{"formula": "Al2CuIr", "sg": "#67", "case": "neutral copper-on-iridium antisite (Cu_{Ir}), 32 atoms per supercell, pure elements as reference", "xc": "DFT (PBE)", "formation energy [eV]": 2.76}
{"formula": "GaAl2Li3O6", "sg": "#12", "case": "neutral lithium monovacancy (V_{Li}) (site 1 of 2), 48 atoms per supercell, pure elements as reference", "xc": "optB86b-vdW", "remark": "doubtful: it includes the strain energy of another functional's geometry", "formation energy [eV]": 5.08}
{"formula": "In5Al2N7", "sg": "C2", "case": "neutral Al vacancy, 28-atom cell, from the pure elements", "xc": "DFT-LDA", "remark": "doubtful: it includes the strain energy of another functional's geometry", "formation energy [eV]": 9.79}
{"formula": "Sb2Se2Te", "sg": "#160", "case": "neutral antimony-on-tellurium antisite (Sb_{Te}), in-plane strain: +2% biaxial, plane: (0001), cell size: 35 atoms, μi = μi(pure element)", "xc": "PBE+D3(BJ)", "formation energy [eV]": 0.69}
{"formula": "xenotime-type lutetium(III) phosphate", "case": "neutral phosphorus antisite on the lutetium site, vs. pure elements, 36 atoms/cell", "xc": "SevenNet-l3i5 (machine-learned potential)", "formation energy [eV]": 9.45}
{"formula": "TiCuAl4", "sg": "Cmmm", "case": "neutral Ti-on-Al antisite (site 5 of 5), 24-atom cell, from the pure elements", "xc": "MACE-MPA-0 (machine-learned potential)", "formation energy [eV]": 0.84}
{"formula": "V3CN2", "sg": "#164", "case": "neutral vanadium monovacancy (v_{V}) (next to 6 N), 24 atoms per supercell, pure elements as reference", "xc": "DFT (PBE)", "formation energy [eV]": 1.59}
{"formula": "Ga2CO", "sg": "#156", "case": "neutral lithium in an interstitial position (Li_{i}), 36 atoms per supercell, pure elements as reference", "xc": "DFT (PBEsol)", "formation energy [eV]": -0.64}
{"formula": "Ga13C2", "sg": "#166", "case": "neutral hydrogen in an interstitial position (H_{i}), supercell size: 30 atoms, chemical potential limit: Ga-rich", "xc": "DFT (PBEsol)", "remark": "doubtful: a reported test of magnetic order or of stability may not show what is said of it", "formation energy [eV]": 0.02}
{"formula": "NbYB4", "sg": "#47", "case": "neutral yttrium-on-niobium antisite (Y_{Nb}), 24 atoms per supercell, pure elements as reference", "xc": "DFT (PBE)", "remark": "doubtful: it includes the strain energy of another functional's geometry", "formation energy [eV]": 1.10}
{"formula": "NiSi3P4", "sg": "Fmm2", "case": "neutral Li interstitial, under +0.75% of biaxial strain in the (110) plane, 32-atom cell, from the pure elements", "xc": "LAK", "remark": "doubtful: it includes the strain energy of another functional's geometry", "formation energy [eV]": 0.98}
{"formula": "AlGa2As3", "sg": "#1", "case": "neutral aluminum monovacancy (V_{Al}) (site 1 of 2), 24 atoms per supercell, pure elements as reference", "xc": "AM05", "remark": "doubtful: it includes the strain energy of another functional's geometry", "formation energy [eV]": 3.58}
{"formula": "Sc6GaTe2", "sg": "P-62m", "case": "neutral Sc vacancy (12-fold site), 27-atom cell, from the pure elements", "xc": "r2SCAN meta-GGA", "remark": "doubtful: it includes the strain energy of another functional's geometry", "formation energy [eV]": 1.33}
{"formula": "GaIn2PAs2", "sg": "#156", "case": "neutral phosphorus-on-gallium antisite (P_{Ga}), 24 atoms per supercell, pure elements as reference", "xc": "DFT-LDA", "remark": "doubtful: it includes the strain energy of another functional's geometry", "formation energy [eV]": 1.75}
{"formula": "SnTiBa2O6", "sg": "#38", "case": "neutral tin monovacancy (V_{Sn}), 40 atoms per supercell, pure elements as reference", "xc": "r2SCAN meta-GGA", "formation energy [eV]": 11.53}
{"formula": "B20 CoSi", "case": "neutral silicon-on-cobalt antisite (Si_{Co}), supercell size: 32 atoms, chemical potential limit: Co-rich", "xc": "MACE-MPA-0 (machine-learned potential)", "formation energy [eV]": 4.51}
{"formula": "chalcopyrite MgSiN2", "case": "neutral silicon monovacancy (V_{Si}), 32 atoms per supercell, pure elements as reference", "xc": "DFT-LDA", "remark": "doubtful: it includes the strain energy of another functional's geometry", "formation energy [eV]": 12.42}
{"formula": "In4PAs2Sb", "sg": "#25", "case": "neutral antimony monovacancy (V_{Sb}), 32 atoms per supercell, pure elements as reference", "xc": "DFT (PBEsol)", "formation energy [eV]": 2.01}
{"formula": "Al2Ga2PSb3", "sg": "#160", "case": "neutral phosphorus monovacancy (V_{P}), 32 atoms per supercell, pure elements as reference", "xc": "DFT (PBEsol)", "formation energy [eV]": 2.39}
{"formula": "GaSe", "case": "neutral selenium monovacancy (V_{Se}) in a sheet, supercell size: 36 atoms, chemical potential limit: Se-rich", "xc": "DFT (PBEsol)", "remark": "doubtful: it includes the strain energy of another functional's geometry", "formation energy [eV]": 2.96}
{"formula": "In8PAs7", "sg": "I-42m", "case": "neutral In vacancy (next to 3 As and 1 P), 32-atom cell, from the pure elements", "xc": "DFT (PBEsol)", "formation energy [eV]": 3.40}
{"formula": "AlGaInN3", "sg": "#156", "case": "neutral indium monovacancy (V_{In}) (site 2 of 2), 36 atoms per supercell, pure elements as reference", "xc": "SevenNet-l3i5+D3(BJ) (machine-learned potential)", "formation energy [eV]": 5.51}
{"formula": "Ti2HfN3", "sg": "#139", "case": "neutral hafnium monovacancy (V_{Hf}), 30 atoms per supercell, pure elements as reference", "xc": "PET-OMAD-S (machine-learned potential)", "formation energy [eV]": 3.40}
{"formula": "Be3CdSSe3", "sg": "#160", "case": "neutral cadmium-on-sulfur antisite (Cd_{S}), 32 atoms per supercell, pure elements as reference", "xc": "MACE-MPA-0 (machine-learned potential)", "formation energy [eV]": 3.75}